Calculated properties

rev-vdW-DF2 predicts that the band of the O-H stretch of weakly hydrogen-bonded OH bonded to Si (the higher in wavenumber of 2 such; 2 modes per cell) at the reacting site before the step O-H* + HfCp2Me2 → O-Hf(C5H5)2Me* + CH4 on Q³ α-cristobalite SiO$_2$(101) surface (4.9 SiOH nm⁻²) (supercell cross-section 1.6 nm²) has an avg. bond length (stretching bonds) of 0.976 Å. DD-PBE0 on HSE06 geometries gives carbon incorporated on the phosphorus sublattice neighboring cadmium incorporated on the indium sublattice in zinc-blende InP (charge -1, spin 1/2, about C3v symmetry, nucleus: In with 1 C at 2.23 Å and 3 P at 2.59 to 2.61 Å, 2.23 Å from the atom with the most spin, mean of 3 alike) (remark: the isotropic part lacks core polarization) an isotropic part of the ¹¹⁵In hyperfine interaction of -153 MHz and an anisotropic ¹¹⁵In hyperfine interaction constant b (A∥ = a + 2b) of -3.03 MHz. r2SCAN+rVV10 on rescaled rev-vdW-DF2 geometries predicts that a layer of atomic O on the (110) facet of W (O coverage of 10.5 atoms/nm²) (remark: the same calculation in rev-vdW-DF2 missed its lab check on pure metals) has an average O adsorption energy referenced to gaseous H$_2$O less H$_2$, negative if exothermic of -1.83 eV. rev-vdW-DF2 gives an ordered monolayer of the thiol C7H8S (R-SH → RS* + ½ H2, R = benzyl) on bare Pt(111) (3.75 molecules per nm², 1 per cell) (remark: not checked against measurements) a per-molecule reaction energy ΔE$_r$ (from the uncoated surface and gaseous reactant, ΔE$_r$ < 0 favorable) of -1.96 eV, an area-normalised energy of reaction between the uncoated substrate and the vapour (negative when exothermic) of -7.4 eV/nm² and a work function of the surface without the monolayer of 5.98 eV. HSE06 gives interstitial O in beta-Ga2O3 [C2/m] (net spin 1 μB at charge -1 and 0 μB at charge -2, in a metastable form at charge -2) (remark: one charge is never the lowest (negative U); such barriers missed their lab check, and real ones can be far lower) a classical barrier to electron trapping by the defect in charge state -1, from configuration-coordinate curves of 0.15 eV and an E$_b$ (Marcus), electron capture, q = -1 of 0.10 eV. PBEsol on HSE06 geometries predicts that Ga on Al's site next to Mg on Al's site in alpha-Al2O3 [R-3c] (charge +1, spin 1, about C1 symmetry, nucleus: Ga with 6 O at 1.90 to 2.06 Å, part of the defect, 4.86 Å from the atom with the most spin) (remark: the isotropic part lacks core polarization) has a Fermi contact term for ⁶⁹Ga of -10.1 MHz and a ⁶⁹Ga anisotropic hyperfine parameter b (A∥ = a + 2b) of 0.96 MHz. r2SCAN+rVV10 predicts that the reaction Ti-O + HCl → Ti-Cl + H-O of one molecule with one Ti-O bond in vitreous TiO$_2$ (attack on the Ti of an TiO5 unit at one 1.92 Å bond chosen for a low saddle point, leaving O shared by 3 Ti at 101° and 131° to that bond) (remark: a learned potential made the glass) has a theoretical band gap at Γ of the host cell before the molecule is added of 3.00 eV and a theoretical Γ-point electronic gap of the cell in the initial state (molecule in place, not yet reacted) of 2.97 eV. r2SCAN+rVV10 predicts that a shorted capacitor of polar (Pca21) Hf0.5Zr0.5O2 (001) between Ta-ended TaN(111) electrodes (8 cation planes thick, ordered alloy, rock-salt TaN strained to fit the film, abrupt single-domain model, polarization counted from cubic fluorite, with 1/2 H added for each outermost cation at its top interface, polarized toward the top interface, planes counted from the interface that the polarization points away from) (remark: not checked against measurements; an electrode reconstructed) has a Bader charge averaged over the cations in cation plane 7 of 2.65 e and a Bader charge averaged over the cations in cation plane 8 of 2.32 e. r2SCAN gives polar orthorhombic (Pca21) HfO2 with Y on 12.5% of the cation sites and compensating vacancies on 3.12% of the O sites ((111) film at +2% biaxial strain, one quasi-random Hf28Y4O62 cell, uniform polarization reversal through the tetragonal structure) (remark: not checked against measurements) an energy barrier to polarisation reversal, ΔE$_b$ of 33.5 meV per formula unit, an energy of the switched state relative to the initial state, with the dopant sites unchanged of 28.7 meV per formula unit and a c-axis spontaneous polarization, half the polarization change on switching of 34.6 μC/cm². r2SCAN+rVV10//rev-vdW-DF2 gives MoO$_2$I$_2$* → MoOI$_2$* + O* on Mo(321) already carrying 16.2 × 10¹⁴ B adatoms/cm² (cell cross-section 1.11 nm^2) (remark: the same calculation in rev-vdW-DF2 missed its lab check on clean surfaces' barriers; the saddle has no imaginary mode on a rigid slab; the surface itself rearranges; the search may have missed a lower arrangement of the layer) an apparent activation barrier, referenced to the gas-phase reactant of -2.85 eV and a transition-state energy relative to that on the clean surface, both referenced to the gas phase of 4.78 eV. binary-encounter-Bethe (BEB) theory on G0W0 levels//ωB97X-D3(BJ) predicts that gaseous Si(OSiH3) (name: (siloxo)silicon) (remark: this method missed its lab check) has a peak total electron-impact ionisation cross-section of 9.56 Å². r2SCAN+rVV10 gives the •Ge≡Ge3 defect near the GeO$_2$/Ge(001) interface (0.9 Å into the Ge from interface 1, total charge 0, reaction: among the atoms of Ge• + NH3, a step that breaks Ge-Ge and N-H and forms Ge-H and Ge-N) (remark: one path at one site in one model; a more direct path may be much lower; may include a change elsewhere in the stack; more than one step, with one saddle converged; not checked against measurements) a relative energy of the transition state (zero: separated neutral dangling bond and NH$_3$ gas molecule) of 1.58 eV. r2SCAN predicts that a Ga atom (bonded to 4 O at 1.79 to 1.89 Å) in amorphous Ga-Zn-O with Ga:Zn = 2:1 (quenched structure 7, no defects) (remark: such values missed their lab check; a learned potential made the glass) has a quadrupole interaction constant C_Q of the ⁷¹Ga nucleus of -14.1 MHz and an EFG tensor asymmetry of 0.67. harmonic transition-state theory on RPBE//rev-vdW-DF2 predicts that cleavage of SiH$_2$I$_2$* into SiH$_2$I* and I* on CsCl-structured RuSi(110) with Ru/Si termination and 12.3 preadsorbed O per nm² (cell cross-section 0.97 nm^2) (remark: the layer has a lower arrangement that the search missed; the surface itself rearranges; counts from the reactant's rearranged layer; the search may have missed a lower arrangement of the layer; may include a further rebuilding of the surface) has a log10 γ (reaction probability per gas-phase collision with the surface, no blocking by the layer, 300 °C) of -24.8. RPBE ΔSCF on r2SCAN+rVV10 geometries gives a Cl atom (bonded to Ir of the surface) of reacted MoCl5 (split into Cl4Mo (on Ir and O) and Cl (on Ir)) on Ir(111) slab with a p(2×2) array of O adatoms in threefold fcc positions (¼ monolayer) (θ = 0.98 nm⁻²) (remark: its lab check passed, but had no case like this; other products may be lower) a Cl 2p3/2 BE (vs. E$_F$, one-point calibration to experiment) of 196.93 eV. rev-vdW-DF2 gives the band of the Al-N stretch of NH bonded to Al and Mo (mixed with the Mo-N stretch of NH bonded to Al and Mo; one mode per cell) at the reacting site after the step N-H* + MoO2Cl2 → N-MoO2Cl* + HCl on saturated AlN(10$\bar{1}$0) with one Al–NH$_2$ bond per topmost Al and one N–H bond per topmost N (supercell cross-section 0.9 nm²) (remark: the product may have lower forms) a band position (harmonic approximation) of 791 cm⁻¹.